When the (101) surface of Cu₄HfTe₄ (space group I4̄2m, no. 121) (terminated by a half layer of Cu over Te) is calculated with r²SCAN+rVV10, the unoccupied surface-state position below the conduction band edge is 0.15 eV and the mean tensile surface stress (τ_11 + τ_22)/2 is -0.3 N/m.
We ran r²SCAN+rVV10 on the (110) surface of Sr2Ca2As2O (space group I4/mmm) (ending in half a plane of Ca over Sr2As2O) and found that its unoccupied surface-state position below the conduction band edge is 0.12 eV and its mean tensile surface stress (τ_11 + τ_22)/2 is 0.5 N/m.
When the (101̄1) surface of Ca₁₀(PO₄)₆Te (space group P3̄, no. 147) (terminated by O (out of CaO₂) over Ca (out of CaO), O (out of CaO), O, PO, CaO (out of CaO₂) and PO₂) is calculated with r2SCAN, the unoccupied surface-state position below the conduction band edge is 0.23 eV and the mean tensile surface stress (τ_11 + τ_22)/2 is 0.5 N/m.
When the (10-11) surface of K3As (space group P63/mmc) (ending in K over 2 K) is calculated with r²SCAN+rVV10, the unoccupied surface-state position below the conduction band edge is 0.20 eV and the mean tensile surface stress (τ_11 + τ_22)/2 is 0.3 N/m.
When the (101̄) surface of C₁₄H₉CuNO₅ (space group P2₁, no. 4) (terminated by CuO₂H₂ over C₂H) is calculated with r²SCAN+rVV10, the unoccupied surface-state position below the conduction band edge is 0.78 eV and the mean tensile surface stress (τ_11 + τ_22)/2 is 0.2 N/m.
We ran r2SCAN on the (011) surface of BaCu₂Ge₂O₇ (space group Pnma, no. 62) (terminated by a half layer of O over a half layer of O and Ge) and found that its unoccupied surface-state position below the conduction band edge is 0.64 eV and its mean tensile surface stress (τ_11 + τ_22)/2 is 0.4 N/m.
We ran r2SCAN on the (112̄2) surface of HoHSe (space group P6̄m2, no. 187) (terminated by a half layer of HoHSe over HoHSe) (remark: 4f levels left out) and found that its unoccupied surface-state position below the conduction band edge is 0.10 eV and its mean tensile surface stress (τ_11 + τ_22)/2 is 0.6 N/m.
When the (011̄) surface of Ca₂Co₃O₈ (space group P1̄, no. 2) (terminated by O over O and CaCo) is calculated with r²SCAN+U, the unoccupied surface-state position below the conduction band edge is 0.28 eV and the mean tensile surface stress (τ_11 + τ_22)/2 is 1.3 N/m.
We ran r²SCAN+U+rVV10 on the (010) surface of C3H9F6N3O2V2 (space group P2221) (ending in 2 H over HC2 (out of H4C2), half a plane of H, half a plane of N, half a plane of H, 2 N, 3 H (out of H4C2), 2 F, C and 2 F) and found that its unoccupied surface-state position below the conduction band edge is 0.12 eV and its mean tensile surface stress (τ_11 + τ_22)/2 is 0.0 N/m.
When the (102) surface of ZnPt(CN)₄ (space group P4₂/mcm, no. 132) (terminated by N (out of CN) over C (out of CN) and CN) is calculated with r2SCAN, the unoccupied surface-state position below the conduction band edge is 0.17 eV and the mean tensile surface stress (τ_11 + τ_22)/2 is 0.5 N/m.
We ran r2SCAN on the (131) surface of Ca₅AgO₆ (space group C2/m, no. 12) (terminated by Ca₅AgO₆ over Ca₅AgO₆) and found that its unoccupied surface-state position below the conduction band edge is 0.21 eV and its mean tensile surface stress (τ_11 + τ_22)/2 is 3.0 N/m.
When the (100) surface of CaSc₂O₄ (space group Pnma, no. 62) (terminated by Ca over O) is calculated with r2SCAN, the unoccupied surface-state position below the conduction band edge is 0.48 eV and the mean tensile surface stress (τ_11 + τ_22)/2 is -0.9 N/m.
We ran r2SCAN on the (001) surface of Y4C7 (space group P21/c) (ending in Y over 2 C) and found that its unoccupied surface-state position below the conduction band edge is 0.37 eV and its mean tensile surface stress (τ_11 + τ_22)/2 is -0.7 N/m.
We ran r2SCAN on the (100) surface of Pt₃V₂S₈ (space group Pbam, no. 55) (terminated by S over Pt, S, S, V and S) and found that its unoccupied surface-state position below the conduction band edge is 0.17 eV and its mean tensile surface stress (τ_11 + τ_22)/2 is 0.0 N/m.
When the (111) surface of Sr₃TiO₅ (space group I4/mcm, no. 140) (terminated by a half layer of Sr₂Ti₂ over SrO₃) is calculated with r2SCAN, the unoccupied surface-state position below the conduction band edge is 2.25 eV and the mean tensile surface stress (τ_11 + τ_22)/2 is 0.1 N/m.
When the (001) surface of BaCuO₂ (space group Cmcm, no. 63) (terminated by BaCuO₂ over BaCuO₂, pattern: 2 of 2 that end so) is calculated with r2SCAN, the unoccupied surface-state position below the conduction band edge is 0.25 eV and the mean tensile surface stress (τ_11 + τ_22)/2 is 1.4 N/m.
When the (103) surface of Sr3Sc2O6 (space group I4/mmm) (ending in Sr over 2 O) is calculated with r2SCAN, the unoccupied surface-state position below the conduction band edge is 0.51 eV and the mean tensile surface stress (τ_11 + τ_22)/2 is 1.0 N/m.
When the (102) surface of chalcostibite CuSbS2 (space group Pnma) (ending in S over 2 Cu) is calculated with r²SCAN+rVV10, the unoccupied surface-state position below the conduction band edge is 0.27 eV and the mean tensile surface stress (τ_11 + τ_22)/2 is -0.3 N/m.
When the (100) surface of SmTiO₃Cl (space group C2/m, no. 12) (terminated by O over TiCl) is calculated with r2SCAN (remark: 4f levels left out), the unoccupied surface-state position below the conduction band edge is 0.13 eV and the mean tensile surface stress (τ_11 + τ_22)/2 is 1.2 N/m.
We ran r2SCAN on the (100) surface of LiSrN (space group P42/mmc) (ending in half a plane of Sr2N over Li2N) and found that its unoccupied surface-state position below the conduction band edge is 0.41 eV and its mean tensile surface stress (τ_11 + τ_22)/2 is 1.1 N/m.
When the (100) surface of ZnBeTe₂ (space group Pmn2₁, no. 31) (terminated by ZnBeTe₂ over ZnBeTe₂) is calculated with r²SCAN+rVV10, the unoccupied surface-state position below the conduction band edge is 0.13 eV and the mean tensile surface stress (τ_11 + τ_22)/2 is 0.4 N/m.
We ran r2SCAN on the (010) surface of ordered Ga₀.₂Al₀.₈P (space group Imm2, no. 44) (terminated by AlP over AlP and GaP) and found that its unoccupied surface-state position below the conduction band edge is 0.33 eV and its mean tensile surface stress (τ_11 + τ_22)/2 is 0.6 N/m.
We ran r2SCAN on the (011) surface of SrMg₂O₃ (space group Immm, no. 71) (terminated by a half layer of Sr over O) and found that its unoccupied surface-state position below the conduction band edge is 1.13 eV and its mean tensile surface stress (τ_11 + τ_22)/2 is 1.0 N/m.
We ran r2SCAN on the (001) surface of ordered Ga₀.₅Al₁.₅O₃ (space group P1̄, no. 2) (terminated by Al₂O₄ over GaAl) and found that its unoccupied surface-state position below the conduction band edge is 0.21 eV and its mean tensile surface stress (τ_11 + τ_22)/2 is 3.2 N/m.